| Formula | Symmetry | System | Method | Remark | Result | experiment |
|---|---|---|---|---|---|---|
| ordered Al0.25In0.25Ga0.5Sb | P222, No. 16 | - | WC | doubtful | density of states within about 0.2 eV of the Fermi energy 0.397 states/eV per atom | - |
| CdI2-type hafnium disulphide | - | -1% biaxial strain in the (0001) plane | PBE0 | - | calculated lowest direct bandgap 3.414 eV | - |
| h-boron nitride | - | +0.75% shear strain between [11-20] and [1-100] | HSE06@PBE | - | calculated energy band gap 4.80 eV | unstrained BN (hexagonal, P63/mmc): band gap 6.4 eV (approximate) |
| cubic PbHfO3 | Pm-3m | - | rev-vdW-DF2 | - | effective mass of electrons 0.27 m₀ | - |